With RPBE//r2SCAN+rVV10, we obtain for the reaction O(g) → O(surface) on O adsorbed at 21.7 per nm² on Cl-terminated Ge(111) (one Cl on each top Ge) (1.25 nm² cell) (remark: r2SCAN+rVV10 missed its lab check on metals; a rebuilt layer, which a real surface needn't reach) a mean ΔE_rxn from zero up to this coverage of -4.94 eV.

Calculations on the reaction H(g) → H(surface) on initially clean ZrN(100) after adsorption of 28.6 H atoms per nm² (0.84 nm² cell) with rev-vdW-DF2//r2SCAN+rVV10 (remark: not checked against measurements; a rebuilt layer, which a real surface needn't reach) yield a mean ΔE_rxn from zero up to this coverage of -2.45 eV.